Computed values

We ran r²SCAN+U on double perovskite La2CoFeO6 (R-3) and found that its magnetisation is 0.50 T and its lead of parallel spins over the best other order is 35 meV per magnetic atom.
We ran r²SCAN+rVV10 on Ba2MnPt2 (P-3m1) and found that its magnetisation is 0.00 T, its size of the spin polarisation at Fermi level is 0.00 % and its lead of parallel spins over the best other order is -162 meV per magnetic atom.
We ran r²SCAN+U on K18Ni10Sn11O40 (P1) (remark: the magnetic order is undecided) and found that its magnetisation is 0.04 T and its lead of parallel spins over the best other order is 0.0 meV per magnetic atom.
We ran r2SCAN on LiZn6Mo16TcO56 (P1) and found that its magnetisation is 0.00 T and its lead of parallel spins over the best other order is -2.5 meV per magnetic atom.
As measured, MnCoGe (Pnma) has a saturation moment per atom of 1.38 μB (TiNiSi type, approximate). When MnCoGe (Pnma) is calculated with r2SCAN, the magnetisation is 1.20 T and the size of the spin polarisation at Fermi level is 84 %.